First-principles data

At the vdW-DF-C09 level, tetragonal La<sub>4</sub>Al<sub>3</sub>InO<sub>4</sub> in I4mm, #107 (remark: doubtful: it includes the strain energy of another functional's geometry) shows a mixing enthalpy with respect to P4/nmm LaInO and P4/nmm LaAlO of 1.508 meV/atom.